formula; symmetry; observed; functional; calculated band gap [eV]
CaTiO3; Cmcm; CaTiO3 (Pnma): band gap 3.49 eV; HSE06; 3.66
ZrTiZnIn; P4mm; -; r2SCAN; 0.00